Simulation summary

ωB97M-V//ωB97X-D3(BJ) predicts that the gas-phase dissociative ionization e⁻ + InBr2I → InBrI⁺ + Br + 2 e⁻ (remark: not checked against measurements) has a thermodynamic threshold (T = 0 K) of 10.67 eV. CCSD(T)//ωB97X-D3(BJ) gives the dissociation of gas-phase NOI on electron capture into neutral O and a loose fragment complex of overall formula NI⁻ (remark: not checked against measurements; a large triples correction) a thermodynamic threshold (T = 0 K) of 3.95 eV. B2GP-PLYP-D3(BJ)//ωB97X-D3(BJ) predicts that dissociative attachment of a free electron to an isolated CrF molecule producing Cr and F⁻ (remark: not checked against measurements) has a thermodynamic threshold (T = 0 K) of 1.48 eV. ωB97M-V//ωB97X-D3(BJ) predicts that the gas-phase dissociative ionization e⁻ + CH2=CHCN → C2H3⁺ + CN + 2 e⁻ (parent molecule: acrylonitrile) has a thermodynamic threshold (T = 0 K) of 14.36 eV. ωB97M-V//ωB97X-D3(BJ) predicts that the gas-phase dissociative ionization e⁻ + Rh(C5Me5)(cod) → Rh(cod) + C5Me5⁺ + 2 e⁻ (cod: 1,5-cyclooctadiene) (remark: not checked against measurements) has a thermodynamic threshold (T = 0 K) of 10.79 eV. CCSD(T)//ωB97X-D3(BJ) gives the Ir(PH3)⁻ + CO⁺ ion-pair channel of gas-phase Ir(CO)(PH3) under electron impact (remark: not checked against measurements; a ground state's spin is unsure) a thermodynamic threshold (T = 0 K) of 15.60 eV. CCSD(T)//ωB97X-D3(BJ) predicts that the reaction MoO2H2(g) + e⁻ → Mo(O)H2⁺(g) + O⁻(g) + e⁻ (remark: not checked against measurements; some of this molecule's thresholds have a large triples correction) has a thermodynamic threshold (T = 0 K) of 13.48 eV. PBE0-D3(BJ)//ωB97X-D3(BJ) gives the dissociation of an isolated CH3 molecule into CH2 and H⁻ upon capture of a free electron (remark: not checked against measurements) a thermodynamic threshold (T = 0 K) of 4.04 eV.